DFT results

| Crystal | Symmetry | Case | Theory | Remark | Result |
|---|---|---|---|---|---|
| gaseous Cu(hfac)2 | - | name: bis(hexafluoroacetylacetonato)copper | ωB97X-D3(BJ) | - | copper–oxygen distance (centre to ligand) 1.924 Å; smallest O–Cu–O valence angle 88 deg; largest O–Cu–O bond angle 180 deg |
| amorphous In-Ga mixed oxide with a molar In-to-Ga ratio of 3:1 | - | O atom (bonded to 3 In and 1 Ga; 2.66 Å from the defect) at an O vacancy holding two H (charge 0; as two H on metals; the missing O was bonded to 4 In; nearest metals In at 2.2 Å, In at 2.2 Å, In at 2.2 Å, In at 2.4 Å and In at 3.7 Å) | HSE06 on r2SCAN geometries | such values missed their lab check; a learned potential made the glass | oxygen-17 quadrupolar coupling C_Q 2.70 MHz |
| cubic Y2O3 | Ia-3 | Bi on Y's site, in its lowest form at each charge | DD-r2SCAN | not checked against measurements | lowest eigenvalue of the elastic dipole tensor in charge state 0 (positive for lattice expansion) 4.4 eV; median of the three elastic dipole tensor eigenvalues for the defect with charge 0 (positive when the crystal tends to expand) 4.4 eV; largest principal value of the elastic dipole tensor in charge state 0 (positive for lattice expansion) 5.0 eV |
| Ti(CH₃)Cl₃* → Ti(CH₂)Cl₃* + H* on the Si-terminated C54 TiSi₂(111) surface with 17.6 H/nm² preadsorbed | - | supercell area of 1.36 nm² | harmonic transition-state theory on optB88-vdW//rev-vdW-DF2 | the same calculation in rev-vdW-DF2 missed its lab check on clean surfaces' barriers; the layer has a lower arrangement that the search missed; the surface itself rearranges; the layer rearranges into a higher form than its reference, and a lower one may exist; the search may have missed a lower arrangement of the layer; may include a further rebuilding of the surface; may be too fast, as any rise to the separated fragments isn't counted | log10 of the probability of reaction per impinging gas molecule at 300 °C, provided the layer does not block it -14.1 |
| niobium | Im-3m | H-N interstitial pair, 108-site cell, d(H–N) = 3.74 Å, 1 host neighbor in common, CN(H–Nb) = 4, CN(N–Nb) = 6 | DFT (r2SCAN) | - | relaxation volume change ΔV_rel on pairing -0.1 Å3; maximum host-atom displacement 0.40 Å; H Bader charge -0.68 e; d_min(H-Nb) 1.91 Å; N Bader charge -1.71 e; d_min(N-Nb) 2.04 Å |
| tantalum nitride | P-62m | ε phase, shear on (11-20) toward [0001] with the other five stress components relaxed | DFT (r2SCAN) | - | length of the most stretched Ta–N bond at 0% shear strain 2.164 Å; length of the most stretched Ta–N bond at 1.4% shear strain 2.179 Å; length of the most stretched Ta–N bond at 3.5% shear strain 2.202 Å; length of the most stretched Ta–N bond at 7% shear strain 2.245 Å; length of the most stretched Ta–N bond at 10.5% shear strain 2.299 Å; length of the most stretched Ta–N bond at 14% shear strain 2.369 Å |
| aqueous SiF₃-C(SiH₃)₃ + F⁻ reaction (Si-C cleavage, SiC or SiCO cluster model) | - | 3 additional explicit water molecules, 1 M etchant, associative mechanism | ωB97M-V/SMD//B3LYP-D4 | this method missed its lab check | ΔG_RC relative to isolated reactants (T = 25 °C) 37.6 kJ/mol; ΔG(INT1, adduct) at 25 °C relative to separated reactants -19.3 kJ/mol; Gibbs energy at 25 °C of the second transition state, where the silicon–oxygen bond forms, referenced to infinitely separated reactants -4.9 kJ/mol; G(INT2, adduct) − G(separated reactants) at 25 °C -11.5 kJ/mol; free-energy change for forming the third intermediate (cleaved bond, new group at the reaction centre) from the separated reactants at 25 °C 62.6 kJ/mol; relative Gibbs energy of TS4 (3 H transfers, 25 °C, separated reactants taken as zero) 66.7 kJ/mol |
| α-cristobalite SiO2(101) with 4.9 single silanols per nm² | - | band of the O-H stretch of OH bonded to Ru and Si (one mode per cell) at the reacting site before the step O-Ru(C5H5)* + H2O + H2O → O-Ru(OH)* + CpH + H2O (earlier: RuCp2 binds at O-H and loses Cp as CpH), 1.6 nm² cell | r2SCAN+rVV10 | such values missed their lab check in r2SCAN+rVV10 | ω_harm 3787 cm-1; ν_anh (Morse estimate) 3602 cm-1; harmonic freq. (deuterated, H → D) 2756 cm-1 |
| amorphous In-Zn mixed oxide with a molar In-to-Zn ratio of 2:1 | - | In atom (bonded to 5 O; 3.56 Å from the defect) at interstitial H (charge +1; as a hydroxyl; nearest metals In at 2.6 Å, In at 2.6 Å, In at 2.6 Å, In at 2.7 Å and Zn at 2.8 Å) | DFT (r2SCAN) | such values missed their lab check, which had only other elements; a learned potential made the glass; includes a lasting rearrangement of the glass | QCC C_Q for In-115 170 MHz; EFG tensor asymmetry 0.75 |
| aqueous conversion of [Sn(C2H8N2)(OH)]⁺ (distorted trigonal pyramidal, singlet, ligand bound by 2 amine N) to [Sn(C2H8N2)(OH)(H2O)]⁺ (seesaw, singlet, ligand bound by 2 amine N) | - | balanced by liquid water; ligand, in any protonation state: ethylenediamine | PBE0-D3(BJ)/SMD//B3LYP-D4 with no outer waters | not checked against measurements | standard Gibbs free energy change at 25 °C 7.3 kJ/mol |
| the reaction SiH3N(CH3)2* → SiH2N(CH3)2* + H* on Si-terminated PtSi(011) (axes b < a < c) precovered with 17.7 Pt per nm² | - | 1.58 nm² cell | harmonic transition-state theory on r2SCAN+rVV10//rev-vdW-DF2 | the same calculation in rev-vdW-DF2 missed its lab check on clean surfaces' barriers; the saddle has no imaginary mode on a rigid slab; may be too fast, as any rise to the separated fragments isn't counted | base-10 logarithm of the reactive sticking coefficient at 300 °C 0.0 |
| Ge-Ge bond cleavage by HF in the germanium cluster model GeH₂(GeH₃)-GeH₃ in water | - | etchant 1 mol dm⁻³, 1 additional explicit solvent water, direct route with no adduct | ωB97M-V/C-PCM//B3LYP-D4 | this method missed its lab check | ΔG_RC relative to isolated reactants (T = 25 °C) 36.8 kJ/mol; Gibbs free energy of the TS relative to separated reactants, Ge-F formation with Ge-Ge cleavage and H transfer, at 25 °C 226.5 kJ/mol; Gibbs free energy of the product complex relative to the separated reactants at 25 °C 39.1 kJ/mol |
| amorphous Si₂N₂O with NH₂, OH and NH surface densities of 1.7, 3.4 and 3.4 nm⁻², respectively | - | etch step (*N)(*O)2Si(NH2) + HCl(g) → (*N)(*O)SiCl(NH2) + *OH (HCl breaking the Si-O back bond), at the Si atom initially bonded to two O (1.63, 1.64 Å) and two N (1.71, 1.72 Å), 1.63 Å bond cleaved, 1.18 nm² surface cell | HSE06-D3(BJ)//r2SCAN+rVV10 | not checked against measurements; a proton is already shared or passed in the adsorbed state; one patch of a glass that a learned potential made; one site of one small amorphous model; the surface is metastable, as it has a lower form | adsorption energy of the pre-reaction complex (negative if exothermic) -0.84 eV |
| reaction of BHCl₂ with H₂ to form BH₂Cl and HCl in the gas phase | - | - | transition-state theory with Eckart tunneling on ωB97M-V//ωB97X-D3(BJ) | this method missed its lab check on rates | log10 of the reaction efficiency k/k_coll at 100 °C in the high-pressure limit -23.1; log10 of the reaction efficiency k/k_coll at 200 °C in the high-pressure limit -18.8; log10 of the reaction efficiency k/k_coll at 300 °C in the high-pressure limit -16.1; log10 of the reaction efficiency k/k_coll at 400 °C in the high-pressure limit -14.2 |
| cobalt aluminide | Pm-3m | Pᵢ diffusion | PBEsol on rescaled r2SCAN geometries | not checked against measurements; run without spin, though r2SCAN would give the crystal moments; the small cell strains the interstitial, raising its energy; the small cell strains the saddle, raising its energy | activation barrier for 3D migration neglecting zero-point vibrational energy 0.21 eV; energy barrier to diffusion in 3D with zero-point vibrational energy from r2SCAN 0.18 eV |
| zinc-blende GaAs | F-43m | Au on Ga's site, neutral, 2 unpaired electrons | r2SCAN + T-matrix and Boltzmann transport | this method missed its lab check; leaves out scattering by the defect's spin or reorientation; rough, as its electronic state depends on the k-points; sensitive to a small gap between the defect's levels | phonon thermal conductivity at room temperature and a defect density of 1 × 10¹⁷ cm⁻³ 42.2 W/m·K; lattice thermal conductivity at room temperature for a defect concentration of 1 × 10¹⁸ cm⁻³ 39.7 W/m·K; k_L (300 K, defect conc. 1e19 cm⁻³) 31.3 W/m·K; phonon thermal conductivity at room temperature and a defect density of 1 × 10²⁰ cm⁻³ 16.8 W/m·K; κ_L at room temperature with 1 × 10²¹ defects/cm³ 5.47 W/m·K |